[r²SCAN] amorphous GaZnO_x (Ga/Zn = 5/1), Ga atom (bonded to 5 O; 3.30 Å from the defect) at an O vacancy holding one H (charge +1; as H on metal; the missing O was bonded to 3 Ga; nearest metals Ga at 1.7 Å, Ga at 2.3 Å, Ga at 2.5 Å, Ga at 2.9 Å and Ga at 3.3 Å) (remark: not checked against measurements; a learned potential made the glass; without the cell's charged background, about 0.2 eV higher per unit of positive charge; with the core hole its sign may differ): initial-state Ga 1s binding-energy shift (relative to its element's mean in the defect-free film) = 0.09 eV, initial-state Ga 1s binding-energy shift (relative to the same atom without the defect) = 0.03 eV
[r²SCAN] amorphous InGaO_x (In/Ga = 1/2), Ga atom (bonded to 4 O; 3.75 Å from the defect) at interstitial H (charge +1; as a hydroxyl; nearest metals Ga at 2.5 Å, In at 2.6 Å, Ga at 2.7 Å, Ga at 2.8 Å and In at 3.2 Å) (remark: not checked against measurements; a learned potential made the glass; without the cell's charged background, about 0.2 eV higher per unit of positive charge; with the core hole its sign may differ): initial-state Ga 1s binding-energy shift (relative to its element's mean in the defect-free film) = -0.14 eV, initial-state Ga 1s binding-energy shift (relative to the same atom without the defect) = 0.06 eV
[r²SCAN] amorphous multicomponent oxide with In, Ga and Zn cations in a mole ratio of 1:3:2, Ga atom (bonded to 4 O; 3.61 Å from the defect) at interstitial H (charge +1; as a hydroxyl; nearest metals Ga at 2.3 Å, Zn at 2.4 Å, Zn at 2.5 Å, Zn at 2.7 Å and Ga at 2.9 Å) (remark: not checked against measurements; a learned potential made the glass; includes a lasting rearrangement of the glass; without the cell's charged background, about 0.2 eV higher per unit of positive charge; with the core hole its sign may differ): initial-state Ga 1s binding-energy shift (relative to its element's mean in the defect-free film) = -0.06 eV, initial-state Ga 1s binding-energy shift (relative to the same atom without the defect) = 0.00 eV
[r²SCAN] amorphous In-Ga-Zn oxide (In:Ga:Zn = 1:4:1), Ga atom (bonded to 4 O; 3.16 Å from the defect) at interstitial H (charge +1; as a hydroxyl; nearest metals Ga at 2.5 Å, Ga at 2.6 Å, Ga at 2.6 Å, Ga at 3.1 Å and Ga at 3.2 Å) (remark: not checked against measurements; a learned potential made the glass; without the cell's charged background, about 0.2 eV higher per unit of positive charge; with the core hole its sign may differ): initial-state Ga 1s binding-energy shift (relative to its element's mean in the defect-free film) = 0.13 eV, initial-state Ga 1s binding-energy shift (relative to the same atom without the defect) = 0.03 eV